Simulation summary

## NbTaY2O8 (space group C2), (010)-plane biaxial strain: +2.4%
DFT-PBEsol results
remark: doubtful
hole effective mass (harmonic mean over directions): 1.737 m0
strain energy per atom: 14.23 meV/atom